r2SCAN predicts that the (11-20) surface of Si2CGe [R3m] (6.9 Å film) has a density of states at the Fermi level of 0.237 states/eV per atom.